{"formula": "Sc4NiPt3Se14", "sg": "R-3m", "xc": "DFT-PBEsol", "E_mix (ref. Sc2Ni2Se7 and Sc2Pt2Se7, both Fd-3m) [meV per atom]": 4.155}
{"formula": "orthorhombic PtNiSc2Se7", "sg": "Imma, #74", "xc": "vdW-DF", "remark": "doubtful: it includes the strain energy of another functional's geometry", "E_mix (ref. Sc2Ni2Se7 and Sc2Pt2Se7, both Fd-3m) [meV per atom]": 3.722}